First-principles data

Formula  Symmetry  Case  Theory  Remark  Result
gas-phase ligand exchange PtH(CH3)2Cp + BH3 → PtH2(CH3)Cp + BH2CH3  -  -  ωB97M-V//ωB97X-D3(BJ)  -  Eckart tunnelling factor κ at 100 °C for the highest TS 1; Eckart tunnelling factor κ at 200 °C for the highest TS 1; Eckart tunnelling factor κ at 300 °C for the highest TS 1; Eckart tunnelling factor κ at 400 °C for the highest TS 1
non-crystalline Ga₂O₃  -  Ga atom (bonded to 4 O; 3.35 Å from the defect) at an O vacancy holding one H (charge -1; as H on metal; the missing O was bonded to 3 Ga; nearest metals Ga at 1.6 Å, Ga at 1.9 Å, Ga at 2.1 Å, Ga at 3.2 Å and Ga at 3.4 Å)  LAK on r²SCAN geometries  such values missed their lab check; a learned potential made the glass; metals trap two of the electrons  ⁷¹Ga quadrupolar coupling constant C_Q 12.2 MHz
gas-phase dissociation SiCl3(iPr-amd)⁻ → SiCl3 + iPr-amd⁻  -  iPr-amd: N,N'-diisopropylacetamidinato  ωB97M-V//ωB97X-D3(BJ)  not checked against measurements  fragmentation energy at 0 K 2.82 eV
five-coordinate site of FeF₃(01-12)  -  reaction Fe* + 3 F* + Hhfac(g) → Fe vacancy + FeF2(hfac)(g) + HF(g) at a top Fe atom (originally bonded to 5 F), 1.33 nm² surface cell  r²SCAN+rVV10  this method missed its lab check on which materials etch  ΔE_rxn per atom removed (overall reaction) 4.05 eV
silicon  Fd-3m  ordered N-for-Si substitution (1 per 16 Si sites), Si₁₅N (R3m), uncharged cell, pure shear stress on (111) along [11-2], other stresses zero  r²SCAN  the structure may change to another form before the highest stress; the cell distorts with no load, and only one orientation of that was followed  normal strain ε_n across the shear plane at γ = 37.6% -2.7 %
cobalt aluminide  Pm-3m  pure shear stress on the (123) plane in the [-1-11] direction  RPBE  -  true shear stress τ at γ = 42% 11.0 GPa
amorphous indium zinc oxide with an atomic In:Zn ratio of 5:1  -  Zn atom (bonded to 4 O; 3.74 Å from the defect) at an O vacancy (charge 0; the missing O was bonded to 3 In; nearest metals In at 1.6 Å, In at 1.9 Å, In at 2.1 Å, In at 3.6 Å and In at 3.6 Å)  r²SCAN  such values missed their lab check; a learned potential made the glass  ⁶⁷Zn quadrupolar coupling constant C_Q -25.2 MHz; quadrupole asymmetry parameter η 0.83
CH₂C(CH₂)NH₂(a) → CH₂C(CH₂)NH(a) + H(a) on the Al-terminated (100) face of NiAl  -  -  harmonic transition-state theory on optB88-vdW//rev-vdW-DF2  the same calculation in rev-vdW-DF2 missed its lab check on barriers  log10 of the rate constant of the forward reaction in s⁻¹ at 200 °C 5.4; log10 of the rate constant of the forward reaction in s⁻¹ at 300 °C 6.7; log10 of the rate constant of the forward reaction in s⁻¹ at 400 °C 7.5; log10 of the backward rate constant in site⁻¹ s⁻¹ at 300 °C and unit coverages -4.2
a-In–Ga–Zn–O with cation ratio In:Ga:Zn = 3:1:1  -  O atom (neighbours Ga at 1.91 Å (which has 3 O), Zn at 1.95 Å (4 O), In at 2.16 Å (6 O); 2.86 Å from the defect) at an O vacancy with one H 2.2 Å away (charge 0; as H on metal; the missing O was bonded to 2 In and 1 Ga; the metals nearest to the vacant site are In at 1.7 Å, Ga at 1.9 Å, In at 2.9 Å, Zn at 3.2 Å and In at 3.4 Å)  LAK on r²SCAN geometries  not checked against measurements; a learned potential made the glass; it may ionize in a larger cell; this form is never the stable one in HSE06  one-third of the trace of the ¹⁷O hyperfine tensor -102 MHz; principal ¹⁷O HFCC (smallest in magnitude) -87.0 MHz; intermediate-magnitude principal value of the ¹⁷O hyperfine tensor -87.0 MHz; largest-magnitude principal value of the ¹⁷O hyperfine tensor -131 MHz
amorphous indium zinc oxide with an atomic In:Zn ratio of 1:2  -  Zn atom (bonded to 4 O at 1.92 to 2.11 Å), defect-free, melt-quenched sample 5  LAK on r²SCAN geometries  such values missed their lab check; a learned potential made the glass  ⁶⁷Zn quadrupolar coupling constant C_Q 24.9 MHz
SiH₂Cl adsorbed on Si-terminated CoSi₂(111) precovered with 1.3 iPr-amd per nm²  -  1.49 nm² cell, iPr-amd: N,N'-diisopropylacetamidinate  rev-vdW-DF2  -  net Bader charge of the adsorbate -0.18 e; work function change upon adsorption, ΔΦ 0.04 eV; highest harmonic vibrational frequency of the adsorbate 2103 cm⁻¹
amorphous HfO₂ bearing 6.7 OH groups per square nanometer  -  surface Hf atom (bonded to 6 O, and to I of the adsorbate; 3.2 Å below the adsorbate-free surface's top heavy atom) beside reacted SiI4 (split into I3Si (on O) and I (on Hf)), surface coverage 0.84 nm⁻²  HSE06 ΔSCF on r²SCAN+rVV10 geometries  its lab check passed, but had no case like this; one small patch, and a learned potential made the glass; its calibration, in a metal, may not carry over; other products may be lower; less sure for a transition metal in a compound  E_B(Hf 4f7/2) (adsorbate-free surface E_vac = 0, calibrated to one experimental line) 20.83 eV
a Si dangling bond (backed by three C) with N in place of the Si near the interface of SiO2 on the polar faces of 4H-SiC (model 3)  -  0.7 Å into the 4H-SiC from interface 1, the Si face, (0001), of 4H-SiC against SiO2  HSE  one site in one model  net spin magnetic moment in charge state 0 0.00 μB; shortest bond length of the N atom, to C, charge state 0 1.555 angstrom; IAO atomic charge of N for the defect in charge state 0 -0.27 e
Pd(111) slab with a single Rh-for-Pd substitution at 4.5 Å depth  -  -  rev-vdW-DF2  this method missed its lab check on pure metals  E_f(Rh_Pd) with respect to solid Rh and Pd 0.27 eV
cobalt monosilicide  P2₁3  free-standing [100] nanowire (d = 0.78 nm), 20-atom Co₁₀Si₁₀ repeat unit, axial transport at 300 K  PBEsol on rescaled r²SCAN geometries  not checked against measurements; functionals differ widely on its moments; very sensitive to the Fermi level  Sharvin conductance at a Fermi-level offset of -0.2 eV 2.91 G₀; Sharvin conductance at a Fermi-level offset of -0.1 eV 2.04 G₀; Sharvin conductance at a Fermi-level offset of +0.2 eV 2.99 G₀
CoCl₂(10-14) with a single CoCl₂ unit added  -  reaction Co* + Cl* + HNMe2(g) → Co(NMe2)* + HCl(g) at the added Co atom (originally bonded to 4 Cl), 1.49 nm² surface cell  r²SCAN+rVV10  not checked against measurements  reaction energy of ligand uptake 0.19 eV
initially bare amorphous Al2O3, after replacing 14.4 O per nm² by S  -  1.11 nm² cell  r²SCAN+rVV10  a rebuilt layer, which a real surface needn't reach; one patch of a glass that a learned potential made; the slab may be too thin  highest occupied energy level in the top half of the slab with respect to vacuum -6.77 eV; LUMO level of the upper half of the slab relative to vacuum -3.85 eV
amorphous indium gallium oxide with an atomic In:Ga ratio of 1:2  -  In atom (bonded to 7 O; 3.36 Å from the defect) at an O vacancy holding two H (charge +2; as one H on metal and a hydroxyl; the missing O was bonded to 1 In and 2 Ga; nearest metals Ga at 1.9 Å, In at 2.2 Å, Ga at 2.5 Å, Ga at 2.8 Å and Ga at 3.6 Å)  HSE06 on r²SCAN geometries  such values missed their lab check, which had only other elements; a learned potential made the glass  ¹¹⁵In quadrupole coupling C_Q (eQV_zz/h) 286 MHz
Ru(0001)/w-Al₀.₆₇Sc₀.₃₃N(0001)/Ru(0001) junction in short circuit  -  8 cation planes thick, ordered alloy with zigzag chains of the rarer cation, hcp Ru strained to fit the film, abrupt single-domain model, with 2/3 N added for each outermost cation at its top interface, polarized toward the top interface  PBEsol on r²SCAN+rVV10 geometries  the same calculation in HSE06 missed its lab check  electron Schottky barrier height with polarization pointing away from the interface 1.13 eV; electron Schottky barrier height with polarization pointing toward the interface 1.79 eV; E_F − E_V at the interface that the polarisation points away from 1.71 eV; hole Schottky barrier height with polarization pointing toward the interface 1.06 eV
zero-bias junction of w-Al₀.₆₇Sc₀.₃₃N(0001) with Ti-terminated TiN(111) on both sides  -  8 cation planes thick, ordered alloy with zigzag chains of the rarer cation, rock-salt TiN strained to fit the film, single domain, with 1/3 O added for each outermost cation at its top interface, polarized away from the top interface  PBEsol on r²SCAN+rVV10 geometries  the same calculation in HSE06 missed its lab check; the electrode is strained by up to 5.6%; an interface reacted; sensitive to spin; carriers spilled into the film in r2SCAN+rVV10, so barriers and fields reflect a pinned band edge, not the interface  electron Schottky barrier height with polarization pointing away from the interface -0.30 eV; electron Schottky barrier height with polarization pointing toward the interface 1.56 eV; E_F − E_V at the interface that the polarisation points away from 3.25 eV; hole Schottky barrier height with polarization pointing toward the interface 1.40 eV
beta-Si3N4  P63/m  Hf on Si's site next to P on Si's site, charge 0, spin 1/2, about C1 symmetry, nucleus: Si with 4 N at 1.72 to 1.78 Å, 2.88 Å from the atom with the most spin  DD-PBE0 on HSE06 geometries  this charge is never the stable one; the isotropic part lacks core polarization  ²⁹Si Fermi contact term -8.98 MHz; anisotropic HF interaction constant b for ²⁹Si (defined by A∥ = a + 2b) -10.3 MHz
amorphous In-Ga-Zn oxide (In:Ga:Zn = 2:3:1)  -  O atom (bonded to 2 Ga and 1 Zn; 3.28 Å from the defect) at an O vacancy (charge +2; the missing O was bonded to 3 In and 1 Ga; nearest metals In at 2.4 Å, In at 2.4 Å, In at 2.5 Å, Ga at 2.6 Å and Ga at 2.6 Å)  r²SCAN  such values missed their lab check; a learned potential made the glass; includes a lasting rearrangement of the glass  NQCC C_Q for ¹⁷O 5.40 MHz; quadrupole asymmetry parameter η 0.82
amorphous Si₂N₂O surface with 1.7 NH₂/nm², 3.4 OH/nm² and 3.4 NH/nm²  -  etch step (*NH)2(*O)SiF + H2O(g) → (*NH)2SiF(OH) + *OH (H2O breaking the Si-O back bond), Si site with initial bond lengths Si–F 1.59 Å, Si–O 1.64 Å, Si–N 1.69 and 1.71 Å, 1.64 Å bond cleaved, 1.18 nm² cell  r²SCAN+rVV10  not checked against measurements; its edge-sharing tetrahedra may be unusually reactive; one patch of a glass that a learned potential made; one site of one small amorphous model; the surface is metastable, as it has a lower form  product energy relative to the separated reactants -0.61 eV
SnS-structured monolayer SiTe  -  optimized from a polar starting geometry  r²SCAN  not checked against measurements; another form is lower than the polar one  VBM energy with the top-side vacuum level set to zero -3.797 eV; conduction band minimum relative to the top vacuum level -3.321 eV